LuNi2Ge2 (space group I4/mmm) (monocrystalline with (100) top facet, current flow in the plane of that facet and normal to [010], zero surface specularity) was studied in r²SCAN + a Boltzmann size-effect model (remark: not checked against measurements; its bulk resistivity comes from a calculation that missed its lab check), where its square-wire resistivity at 295 K (5 nm wide) equals 28.1 μΩ cm, its square-wire resistivity at 295 K (10 nm wide) equals 21.9 μΩ cm and its square-wire resistivity at 295 K (20 nm wide) equals 18.7 μΩ cm.
CrB-type TaB ((100) single crystal, transport along [001], fully diffuse surface scattering (p = 0)) was studied in r²SCAN + a Boltzmann size-effect model (remark: not checked against measurements; its bulk resistivity comes from a calculation that missed its lab check), where its square-wire resistivity at 295 K (5 nm wide) equals 33.7 μΩ cm, its square-wire resistivity at 295 K (10 nm wide) equals 20.9 μΩ cm and its square-wire resistivity at 295 K (20 nm wide) equals 14.3 μΩ cm.
Al5W (space group P6322) (averaged over orientations, single crystal with fully diffuse surfaces) was studied in r²SCAN with spin–orbit coupling + a Boltzmann size-effect model (remark: not checked against measurements; its bulk resistivity comes from a calculation that missed its lab check), where its square-wire resistivity at 295 K (5 nm wide) equals 60.6 μΩ cm, its square-wire resistivity at 295 K (10 nm wide) equals 36.0 μΩ cm, its square-wire resistivity at 295 K (20 nm wide) equals 23.4 μΩ cm and its square-wire resistivity at 295 K (50 nm wide) equals 15.8 μΩ cm.
AuCu3-type YSn3 (monocrystalline with (111) top facet, current flow in the plane of that facet and normal to [10-1], zero surface specularity) was studied in r²SCAN + a Boltzmann size-effect model (remark: not checked against measurements; its bulk resistivity comes from a calculation that missed its lab check; the phonons aren't converged), where its square-wire resistivity at 295 K (5 nm wide) equals 44.7 μΩ cm, its square-wire resistivity at 295 K (10 nm wide) equals 36.0 μΩ cm and its square-wire resistivity at 295 K (20 nm wide) equals 31.8 μΩ cm.
Within r²SCAN + a Boltzmann size-effect model, Pt2CdZn (space group P4/mmm) (monocrystalline with (110) top facet, current flow in the plane of that facet and normal to [1-10], zero surface specularity) (remark: not checked against measurements; its bulk resistivity comes from a calculation that missed its lab check) is found to have a square-wire resistivity at 295 K (5 nm wide) of 22.5 μΩ cm, a square-wire resistivity at 295 K (10 nm wide) of 12.6 μΩ cm and a square-wire resistivity at 295 K (20 nm wide) of 7.57 μΩ cm.
β-LiPb (no grain boundaries, completely diffuse surface scattering, orientation average) was studied in PBEsol + a Boltzmann size-effect model (remark: not checked against measurements; its bulk resistivity comes from a calculation that missed its lab check; the phonons aren't converged; the lattice has imaginary phonons at 295 K in one or more functionals), where its square-wire resistivity at 295 K (5 nm wide) equals 30.6 μΩ cm, its square-wire resistivity at 295 K (10 nm wide) equals 21.2 μΩ cm, its square-wire resistivity at 295 K (20 nm wide) equals 16.6 μΩ cm and its square-wire resistivity at 295 K (50 nm wide) equals 14.1 μΩ cm.
NiCuSb2 (space group P-3m1) (monocrystalline with (11-20) top facet, current flow in the plane of that facet and normal to [0001], zero surface specularity) was studied in r²SCAN + a Boltzmann size-effect model (remark: not checked against measurements; its bulk resistivity comes from a calculation that missed its lab check), where its square-wire resistivity at 295 K (5 nm wide) equals 29.1 μΩ cm, its square-wire resistivity at 295 K (10 nm wide) equals 18.5 μΩ cm and its square-wire resistivity at 295 K (20 nm wide) equals 13.1 μΩ cm.
Within RPBE + a Boltzmann size-effect model, Li2AgSn (space group F-43m) (no grain boundaries, completely diffuse surface scattering, orientation average) (remark: not checked against measurements; its bulk resistivity comes from a calculation that missed its lab check) is found to have a square-wire resistivity at 295 K (5 nm wide) of 35.3 μΩ cm, a square-wire resistivity at 295 K (10 nm wide) of 22.9 μΩ cm, a square-wire resistivity at 295 K (20 nm wide) of 16.6 μΩ cm and a square-wire resistivity at 295 K (50 nm wide) of 13.0 μΩ cm.
Within r²SCAN + a Boltzmann size-effect model, yuanjiangite (AuSn) (monocrystalline with (11-20) top facet, current flow in the plane of that facet and normal to [0001], zero surface specularity) (remark: not checked against measurements; its bulk resistivity comes from a calculation that missed its lab check) is found to have a square-wire resistivity at 295 K (5 nm wide) of 33.7 μΩ cm, a square-wire resistivity at 295 K (10 nm wide) of 22.1 μΩ cm and a square-wire resistivity at 295 K (20 nm wide) of 16.3 μΩ cm.
Within r²SCAN + a Boltzmann size-effect model, ScNi (space group Pm-3m) (monocrystalline with (001) top facet, current flow in the plane of that facet and normal to [100], zero surface specularity) (remark: not checked against measurements; its bulk resistivity comes from a calculation that missed its lab check) is found to have a square-wire resistivity at 295 K (5 nm wide) of 16.2 μΩ cm, a square-wire resistivity at 295 K (10 nm wide) of 12.4 μΩ cm and a square-wire resistivity at 295 K (20 nm wide) of 10.3 μΩ cm.
211 MAX phase Ti2AlC (no grain boundaries, completely diffuse surface scattering, orientation average) was studied in RPBE + a Boltzmann size-effect model (remark: not checked against measurements; its bulk resistivity comes from a calculation that missed its lab check), where its square-wire resistivity at 295 K (5 nm wide) equals 78.2 μΩ cm, its square-wire resistivity at 295 K (10 nm wide) equals 47.8 μΩ cm, its square-wire resistivity at 295 K (20 nm wide) equals 32.4 μΩ cm and its square-wire resistivity at 295 K (50 nm wide) equals 23.5 μΩ cm.
Within r²SCAN + a Boltzmann size-effect model, Pt2Si (space group I4/mmm) ((101) single crystal, transport along [010], fully diffuse surface scattering (p = 0)) (remark: not checked against measurements; its bulk resistivity comes from a calculation that missed its lab check) is found to have a square-wire resistivity at 295 K (5 nm wide) of 43.7 μΩ cm, a square-wire resistivity at 295 K (10 nm wide) of 24.2 μΩ cm and a square-wire resistivity at 295 K (20 nm wide) of 14.3 μΩ cm.
Within r²SCAN + a Boltzmann size-effect model, LiPt (space group P-6m2) ((10-11) single crystal, transport along [-12-10], fully diffuse surface scattering (p = 0)) (remark: not checked against measurements; its bulk resistivity comes from a calculation that missed its lab check) is found to have a square-wire resistivity at 295 K (5 nm wide) of 9.46 μΩ cm, a square-wire resistivity at 295 K (10 nm wide) of 6.85 μΩ cm and a square-wire resistivity at 295 K (20 nm wide) of 5.33 μΩ cm.
HfIr3 (space group Pm-3m) ((111) top surface, current along [10-1], single crystal with fully diffuse surfaces) was studied in r²SCAN + a Boltzmann size-effect model (remark: not checked against measurements; its bulk resistivity comes from a calculation that missed its lab check), where its square-wire resistivity at 295 K (5 nm wide) equals 27.9 μΩ cm, its square-wire resistivity at 295 K (10 nm wide) equals 19.3 μΩ cm and its square-wire resistivity at 295 K (20 nm wide) equals 14.9 μΩ cm.
Ta3B2 (space group P4/mbm) (no grain boundaries, completely diffuse surface scattering, orientation average) was studied in r²SCAN + a Boltzmann size-effect model (remark: not checked against measurements; its bulk resistivity comes from a calculation that missed its lab check), where its square-wire resistivity at 295 K (5 nm wide) equals 41.0 μΩ cm, its square-wire resistivity at 295 K (10 nm wide) equals 25.3 μΩ cm, its square-wire resistivity at 295 K (20 nm wide) equals 17.2 μΩ cm and its square-wire resistivity at 295 K (50 nm wide) equals 12.4 μΩ cm.
Within r²SCAN + a Boltzmann size-effect model, HfCo2Si2 (space group I4/mmm) ((111) single crystal, transport along [1-10], fully diffuse surface scattering (p = 0)) (remark: not checked against measurements; its bulk resistivity comes from a calculation that missed its lab check) is found to have a square-wire resistivity at 295 K (5 nm wide) of 53.1 μΩ cm, a square-wire resistivity at 295 K (10 nm wide) of 35.8 μΩ cm and a square-wire resistivity at 295 K (20 nm wide) of 26.6 μΩ cm.
Within RPBE + a Boltzmann size-effect model, Au2InGa2 (space group P63/mmc) (averaged over orientations, single crystal with fully diffuse surfaces) (remark: not checked against measurements; its bulk resistivity comes from a calculation that missed its lab check) is found to have a square-wire resistivity at 295 K (5 nm wide) of 44.3 μΩ cm, a square-wire resistivity at 295 K (10 nm wide) of 31.5 μΩ cm, a square-wire resistivity at 295 K (20 nm wide) of 25.2 μΩ cm and a square-wire resistivity at 295 K (50 nm wide) of 21.5 μΩ cm.
Within r²SCAN + a Boltzmann size-effect model, epsilon1-Cu3Ge (space group Pmmn) (orientation-averaged, single crystal, totally diffuse boundaries (p = 0), setting with a < b) (remark: not checked against measurements; its bulk resistivity comes from a calculation that missed its lab check) is found to have a square-wire resistivity at 295 K (5 nm wide) of 26.6 μΩ cm, a square-wire resistivity at 295 K (10 nm wide) of 17.0 μΩ cm, a square-wire resistivity at 295 K (20 nm wide) of 12.1 μΩ cm and a square-wire resistivity at 295 K (50 nm wide) of 9.29 μΩ cm.
Within r²SCAN + a Boltzmann size-effect model, B2 TiRe (monocrystalline with (110) top facet, current flow in the plane of that facet and normal to [001], zero surface specularity) (remark: not checked against measurements; its bulk resistivity comes from a calculation that missed its lab check) is found to have a square-wire resistivity at 295 K (5 nm wide) of 19.2 μΩ cm, a square-wire resistivity at 295 K (10 nm wide) of 12.8 μΩ cm and a square-wire resistivity at 295 K (20 nm wide) of 9.58 μΩ cm.
LuNi4B (space group P6/mmm) (no grain boundaries, completely diffuse surface scattering, orientation average) was studied in r²SCAN + a Boltzmann size-effect model (remark: not checked against measurements; its bulk resistivity comes from a calculation that missed its lab check), where its square-wire resistivity at 295 K (5 nm wide) equals 59.0 μΩ cm, its square-wire resistivity at 295 K (10 nm wide) equals 39.8 μΩ cm, its square-wire resistivity at 295 K (20 nm wide) equals 30.0 μΩ cm and its square-wire resistivity at 295 K (50 nm wide) equals 24.3 μΩ cm.
S-phase Al2CuMg (monocrystalline with (010) top facet, current flow in the plane of that facet and normal to [100], zero surface specularity) was studied in r²SCAN + a Boltzmann size-effect model (remark: not checked against measurements; its bulk resistivity comes from a calculation that missed its lab check), where its square-wire resistivity at 295 K (5 nm wide) equals 20.1 μΩ cm, its square-wire resistivity at 295 K (10 nm wide) equals 12.9 μΩ cm and its square-wire resistivity at 295 K (20 nm wide) equals 9.10 μΩ cm.
rutile IrO2 (no grain boundaries, completely diffuse surface scattering, orientation average) was studied in r²SCAN + a Boltzmann size-effect model (remark: not checked against measurements; its bulk resistivity comes from a calculation that missed its lab check), where its square-wire resistivity at 295 K (5 nm wide) equals 33.2 μΩ cm, its square-wire resistivity at 295 K (10 nm wide) equals 21.0 μΩ cm, its square-wire resistivity at 295 K (20 nm wide) equals 14.8 μΩ cm and its square-wire resistivity at 295 K (50 nm wide) equals 11.1 μΩ cm.
SrCu2Ga (space group R-3m) ((11-20) top surface, current along [1-10-1], single crystal with fully diffuse surfaces) was studied in r²SCAN + a Boltzmann size-effect model (remark: not checked against measurements; its bulk resistivity comes from a calculation that missed its lab check), where its square-wire resistivity at 295 K (5 nm wide) equals 197 μΩ cm, its square-wire resistivity at 295 K (10 nm wide) equals 133 μΩ cm and its square-wire resistivity at 295 K (20 nm wide) equals 100 μΩ cm.
Within PBEsol + a Boltzmann size-effect model, B20 PtAl (no grain boundaries, completely diffuse surface scattering, orientation average) (remark: not checked against measurements; its bulk resistivity comes from a calculation that missed its lab check; leaves out conduction by topological surface states) is found to have a square-wire resistivity at 295 K (5 nm wide) of 97.4 μΩ cm, a square-wire resistivity at 295 K (10 nm wide) of 60.9 μΩ cm, a square-wire resistivity at 295 K (20 nm wide) of 42.1 μΩ cm and a square-wire resistivity at 295 K (50 nm wide) of 30.6 μΩ cm.